formula & symmetry & case & method & remark & result \\
\hline
HfTiNS & R3m, No. 160 & - & DFT-r2SCAN & - & DOS within ~0.2 eV of E$_F$ 0.619 states/eV per atom; Fermi velocity averaged over the Fermi surface 4.051 10⁵ m/s; directionally averaged bare plasma frequency 4.950 eV; ab-plane unscreened plasma frequency 4.868 eV; intraband plasma frequency ω$_p$ (E ∥ c) 5.111 eV; ρ × λ (directional average) 9.537 10⁻¹⁶ Ω m² \\
Cd$_2$GeTe$_4$ & I-4, No. 82 & - & DFT-PBEsol & - & arithmetic mean of the Voigt and Reuss shear moduli 15.72 GPa; Young's modulus (Voigt–Reuss–Hill average) 40.33 GPa; C11 48.20 GPa; C12 29.95 GPa; C13 22.26 GPa \\
Ca$_3$PtO$_4$ & I4/mmm, No. 139 & - & SOGGA11 & doubtful & m$_h$* (harmonic average over directions) 1.940 mₑ \\
KAgSe & P4/nmm, No. 129 & - & DFT-r2SCAN & without LO-TO splitting & highest phonon wavenumber at q = 0 (without LO–TO splitting) 145 cm⁻¹ \\
BeMg2O3 & Imm2 & - & DFT-PBEsol & - & theoretical smallest direct gap 4.007 eV \\
ZrNbN$_2$ & Pmma, No. 51 & - & DFT-r2SCAN & - & dimensionless electron–phonon coupling λ$_{el}$-ph 0.553; electronic MFP λ$_e$ (T = 300 K) 4.134 nm \\
CsZnSbCl$_6$ & P312, No. 149 & - & DFT-r2SCAN & - & atomic volume 33.7 Å³/atom \\
Pb$_3$Zn$_2$HgTe$_6$ & C2/m, No. 12 & in the unit cell of Pb$_3$Sn$_2$HgTe$_6$ & MACE-MPA-0 (machine-learned potential) & - & lowest zone-center optical phonon frequency (negative if imaginary) 16.77 cm⁻¹ \\
Ga$_2$PSb & P3m1, No. 156 & +1% uniaxial strain parallel to [1-100] & DFT-PBEsol & - & atomic volume 24.3 Å³/atom \\
LaScAs & P4/nmm & on the lattice of SrScAs & DFT-PBEsol & - & DOS within ~0.2 eV of E$_F$ 1.449 states/eV per atom; directionally averaged bare plasma frequency 2.931 eV; ab-plane unscreened plasma frequency 3.094 eV; intraband plasma frequency ω$_p$ (E ∥ c) 2.572 eV; ρ × λ (directional average) 12.90 10⁻¹⁶ Ω m²; ρλ figure of merit for basal-plane transport 11.43 10⁻¹⁶ Ω m² \\
Be$_5$ZnO$_6$ & P31m, No. 157 & - & HSE06+BSE & - & binding energy E$_b$ of the lowest-energy direct exciton 0.658 eV; energy of the first bright exciton 6.467 eV; refractive index at 589 nm including excitonic effects 1.763 \\
MgSn2S3 & Immm & - & DFT-r2SCAN & - & heat of formation -0.76 eV atom⁻¹ \\
MoWS$_6$ & P4/n, No. 85 & - & DFT-PBEsol & doubtful: it relaxed to a cell whose proportions differ from the given one's by over 8%; without LO-TO splitting & highest phonon wavenumber at q = 0 (without LO–TO splitting) 547 cm⁻¹ \\
Hf$_3$Ga$_5$ & Pmmm, No. 47 & - & DFT-HSE06 & - & atomic volume 17.7 Å³/atom \\
Ba$_6$TiO$_8$ & Fm-3m, No. 225 & - & PET-MAD-S 1.6+D3(BJ) (machine-learned potential) & - & longitudinal wave speed c$_L$ in a polycrystal 5.084 km/s; polycrystalline shear wave velocity 2.790 km/s; Debye temperature Θ$_D$ from the average sound velocity 341.6 K \\
SrGa$_2$O$_4$ & P2$_1$/m, No. 11 & - & DFT-r2SCAN & - & Debye temperature Θ$_D$ from the average sound velocity 503.5 K \\
RhNi$_2$Mg$_3$ & P4/mmm, No. 123 & - & DFT-PBEsol & - & heat of formation -0.21 eV atom⁻¹ \\
BaZnF$_4$ & Cmcm, No. 63 & - & DFT-r2SCAN & - & theoretical smallest direct gap 5.222 eV \\
CeScSi & I4/mmm, No. 139 & (001) biaxial strain, ε = -2% & DFT-HSE06 & - & theoretical band-gap energy 0.00 eV \\
Mo$_2$P$_3$ & P-6m2, No. 187 & - & optPBE-vdW & - & atomic volume 16.0 Å³/atom \\
KScIn$_2$Br$_6$ & R3, No. 146 & - & DFT-HSE06 & - & theoretical smallest direct gap 3.699 eV; arithmetic mean of the Voigt and Reuss shear moduli 3.14 GPa; Young's modulus (Voigt–Reuss–Hill average) 8.67 GPa; C11 19.38 GPa; C12 14.86 GPa; C13 9.04 GPa \\
NbAgCo$_4$ & F-43m, No. 216 & - & WC & doubtful & net magnetization 0.47 μB/atom \\
MgHg$_3$SeTe$_3$ & R3m, No. 160 & (0001) biaxial strain, ε = +1.6% & DFT (LDA) & - & atomic volume 32.6 Å³/atom \\
Ni$_3$SnN & Pm-3m, No. 221 & (111) biaxial strain, ε = -3% & DFT-r2SCAN & - & length of lattice vector a 3.854 Å; density 8.992 g/cm3; average nearest-neighbour interatomic distance 2.072 Å; shortest N nearest-neighbour distance 1.927 Å; first-shell N bond distance (max.) 1.927 Å; strain along the (111) plane normal 4.786 % \\